- ordered MgTe0.8Se0.2 (P3m1): the study of doping limits (r2SCAN+rVV10, against HSE06's band edges) n-type Fermi-level pinning position below the conduction band edge -0.26 eV
- GaMn3Pd12 (P4mm): DFT (r2SCAN) (remark: the magnetic order is undecided) net spin moment 0.32 Bohr magnetons per atom
- Ta3W (Immm): RPBE CO adsorption energy (RPBE) -2.122 eV
- NbO8Se2Y (Cmce), arsenic-on-selenium substitution (As_Se): the study of a defect (r2SCAN, along one configuration coordinate) defect electron-phonon coupling strength (Huang-Rhys S) 15.7, room-temperature spectral width of the acceptor emission 0.703 eV
- KO2Sm (R-3m): DFT (r2SCAN) average volume per atom 17.1 Å³/atom
- double perovskite Br6Cs2NaY: DFT (r2SCAN) r2SCAN high-frequency relative permittivity 2.98
- NaInAl2Te4 (I422): r2SCAN+rVV10 formation energy -0.63 eV per atom
- Er4Zr3O12 (P-1), Nb on Zr's site: the study of a defect in HSE06 (with r2SCAN's lattice and size correction) (remark: 4f levels left out) HSE06 defect acceptor level above the VBM 5.19 eV, HSE06 energy separation between the deepest defect level and the nearest band edge 1.98 eV